Simulation summary

The reaction O-AlMeCl* + NH3 → O-AlCl(NH2)* + CH4 (co-reactant's ligand exchange; following O-H* + AlMe2Cl → O-AlMeCl* + CH4; the grafted Al is bonded to one O and one OH of the surface) on α-cristobalite SiO2(101) with single silanols (one OH per surface Si) at 4.9 per nm² (1.63 nm² cell) was studied in r2SCAN+rVV10 (remark: the saddle covers only part of the step), where its TS distance between the Al and N atoms that become bonded equals 1.92 Å, its TS distance between the H and O atoms that become bonded equals 1.74 Å, its TS distance between the H and C atoms that become bonded equals 1.26 Å, its transition-state interatomic distance of the N–H bond broken in the reaction equals 1.05 Å, its transition-state interatomic distance of the O–H bond broken in the reaction equals 1.42 Å and its transition-state interatomic distance of the Al–C bond broken in the reaction equals 2.06 Å.